Calculated properties

With B2GP-PLYP-D3(BJ)//ωB97X-D3(BJ), we obtain for gaseous TiCl(NMe2) (name: chloro(dimethylamido)titanium) (remark: not checked against measurements; spin-contaminated) a vertical electron affinity of 0.40 eV.
Calculations on gaseous Ta(NMe2) (name: (dimethylamido)tantalum) with B2GP-PLYP-D3(BJ)//ωB97X-D3(BJ) (remark: not checked against measurements; spin-contaminated) yield a vertical electron affinity of 0.01 eV, an adiabatic electron affinity of 0.08 eV and an anion vertical detachment energy of 0.16 eV.